Computed values

Task: estimate the r²SCAN+U result for LaMgFeSnO6 (space group Pc).
Answer: magnetization M 0.00 μB/atom